Calculated properties

r2SCAN+U shifted to the HSE06 gap run on Mg30NiTiO32 in P4/mmm finished: ordinary index no at 589 nm (E ⊥ c) = 1.72, refractive index at 589 nm for light polarized along c = 1.79
r2SCAN shifted to the HSE06 gap run on CsCN3O6 in P21/c finished: refractive index at 589 nm nearly normal to the ab plane = 1.75, n (E ∥ b, λ = 589 nm) = 1.82, refractive index at 589 nm for light polarized at 7° to a = 1.99
r2SCAN+rVV10 shifted to the HSE06 gap run on C30H22Cl4CuN8O4 in P-1 finished: refractive index at 589 nm for light polarized at 36° to a = 1.65, RI at 589 nm (24° from the c axis) = 1.90, refractive index at 589 nm for light polarized at 60° to a = 2.39
r2SCAN+rVV10 shifted to the HSE06 gap run on C12H14Cl2 in P21/c finished: refractive index at 589 nm for light polarized at 22° to a = 1.62, RI at 589 nm (32° from the c axis) = 2.03, n (E ∥ b, λ = 589 nm) = 2.46
r2SCAN shifted to the HSE06 gap run on NaB12CP in Ima2 finished: index of refraction for a-polarized light (589 nm) = 2.67, n (E ∥ b, λ = 589 nm) = 2.69, refractive index at 589 nm for light polarized along c = 2.68
r2SCAN shifted to the HSE06 gap run on Na2ThGeS4 in P2/m finished: refractive index along c* at a wavelength of 589 nm = 2.51, n (E ∥ b, λ = 589 nm) = 2.84, index of refraction for a-polarized light (589 nm) = 2.88
r2SCAN+rVV10 shifted to the HSE06 gap run on Na3Sc3NpSe8 in R-3m finished: ordinary index no at 589 nm (E ⊥ c) = 2.85, refractive index at 589 nm for light polarized along c = 2.46
r2SCAN shifted to the HSE06 gap run on Th2S5 in Pbcn finished: index of refraction for a-polarized light (589 nm) = 3.64, n (E ∥ b, λ = 589 nm) = 2.92, refractive index at 589 nm for light polarized along c = 3.66